Computed values

At the LDA level, Mg5HfAu6 (C2/m) (remark: doubtful: it includes the strain energy of another functional's geometry) shows an E_form of -0.60 eV atom⁻¹. According to PBEsol, K4ZnSb2 (R-3m) has an effective mass of electrons of 0.23 m₀. According to PBEsol, a (101)-oriented film of PtTe (slab thickness of about 14 Å) has a unit-cell edge length a of 3.938 angstrom, a lattice parameter b of 7.813 angstrom, an average nearest-neighbor distance of 2.556 angstrom and a separation of the outermost nuclei along the surface normal of 11.42 angstrom. According to r²SCANh, rhombohedral RbPt2Se3 (R-3m) has a theoretical electronic band gap of 1.78 eV. At the PBEsol level, trigonal Au4Ga3Sn3 (P3m1) shows a K0 of 85 GPa. At the PBEsol level, Zn substituting for Ga in Cr6GaGe (Pm-3) (1 in 4) shows a D(E) averaged from about 0.4 eV below to about 0.4 eV above EF of 0.702 states/eV per atom. According to HISS, the (010) surface of MgMnBi2S4Br2 (C2/m) (7.8 Å film) (remark: not the ground state) has a theoretical electronic band gap of 3.06 eV. According to PBEsol, a neutral Li interstitial in rhombohedral lanthanum cobaltate (R-3c) (pure-element reservoirs, 40-atom supercell) (remark: doubtful) has a formation energy E_f of 0.87 eV. According to PBEsol, a tetragonal TaW4Ir5(110) slab (P4/mmm) (d_slab = 5.9 Å) has a work function φ of 4.89 eV. At the HSE06 level, rhombohedral Sr2AsI (R-3m) shows a V/N of 36.3 Å^3/atom. According to r²SCAN-L, tetragonal NbRuPt2 (P4/mmm) has a D(E) averaged from about 0.4 eV below to about 0.4 eV above EF of 0.604 states/eV per atom. According to MS2, a rhombohedral magnesium orthovanadate(0001) slab (R-3m) (d_slab = 13.7 Å) has a CBM depth below vacuum of 5.29 eV. At the r²SCAN level, a tetragonal YIr4Ge6(001) slab (I-42m) (d_slab = 8.9 Å) shows an E_surf of 1.26 J m⁻². According to r²SCAN+D3(BJ)-ATM, monoclinic Mg5VO6 (C2/m) has an effective mass of electrons of 0.36 m₀. At the PET-OMat-S (machine-learned potential) level, Sn substituting for In (site 5 of 5) in In5GaAs3Sb3 (Pmm2) (1 in 10) shows a substitutional energy of 0.43 eV. According to PBEsol, the (0001) surface of MgCu2Zn4 (R-3m) (6.2 Å film) has a work function φ of 4.30 eV.